First-principles data

| crystal | case | functional | remark | reaction energy between isolated reactants and isolated products [eV] |
|---|---|---|---|---|
| amorphous Al2O3 with 7.2 OH per nm² | reaction [C4H10O3P]* + Mo(PhEt)2 → [C4H10O3P]Mo(PhEt)* + PhEt (Mo(PhEt)2 = bis(ethylbenzene)molybdenum) at a full inhibitor layer of butylphosphonic acid (bound by BuPO3H2 + OH* → PC4H10O3* + H2O; 5.4 per nm²), less one molecule per cell,, 1.11 nm² cell | optB88-vdW//r²SCAN+rVV10 | not checked against measurements; one patch of a glass that a learned potential made; the reference layer relaxed to a lower form; the separated products may be too high; the slab has a lower form | 2.03 |